Computed values

Calculations on a pair made of S substituting for N and B substituting for Al in AlN (charge +1, Cs symmetry, atom: the defect's B, with 3 N and 1 S as neighbours) with DFT-r2SCAN yield a single-atom (Einstein) wavenumber (stiffest axis, with all other atoms held) of 678 cm-1, a single-atom (Einstein) wavenumber (middle axis, with all other atoms held) of 677 cm-1 and a single-atom (Einstein) wavenumber (softest axis, with all other atoms held) of 610 cm-1.